First-principles data

Task: estimate the r²SCAN result for triclinic Ag2 Ge1 Hg1 S1 Se2 Te1 (P1) (remark: doubtful: it includes the strain energy of another functional's geometry).
Answer: mixing enthalpy with respect to C2 Ag2HgGeS2Se2 and C2 Ag2HgGeTe2Se2 7.344 meV per atom